DFT results

| crystal | symmetry | case | method | result |
|---|---|---|---|---|
| ZrNbGe2 (zirconium niobium germanide) | #187 | 5 GPa | HSE06 hybrid DFT | calculated E_gap 0.00 eV |
| VCo2Al intermetallic | #123 | - | MACE-MPA-0 (machine-learned potential) | shear modulus (VRH average) 47.93 GPa; E_VRH 132.2 GPa; elastic stiffness coefficient c11 194.2 GPa; elastic stiffness coefficient c12 177.4 GPa; elastic stiffness coefficient c13 170.3 GPa; elastic stiffness coefficient c33 219.8 GPa |
| UCoP2 | P4/nmm | +1% uniaxial strain along [001] | LDA+SOC | net magnetization 0.24 Bohr magnetons per atom |
| HfHg3Se2Br6 | #14 | - | r2SCAN meta-GGA | V/N 30.9 Å3/atom |